Calculated properties

formula, space group, system, method, remark, surface energy γ [J/m2]
Hf3Fe2Si4, C2/m, "(010) slab, film thickness 5.8 Å", HSE06, doubtful: it includes the strain energy of another functional's geometry, 1.50